Calculated properties

- CuInW<sub>2</sub>O<sub>8</sub> in P2, no. 3: DFT (PBEsol) unit-cell parameter a 4.787 angstrom, b-axis lattice constant 5.800 angstrom, lattice parameter c 4.997 angstrom, volumetric mass density 8.069 g/cm3, average nearest-neighbor distance 1.902 angstrom, angle between the a and c axes of the conventional cell 91.24 deg
- GaVC2 in #156, uniaxial strain ∥ [0001]: +1.5%: DFT (PBEsol) unit-cell parameter a 3.364 angstrom, lattice parameter c 9.484 angstrom, volumetric mass density 5.171 g/cm3, average nearest-neighbor distance 1.937 angstrom, shortest Ga–neighbor distance in the first coordination shell 1.977 angstrom, longest Ga bond length in the first coordination shell 2.089 angstrom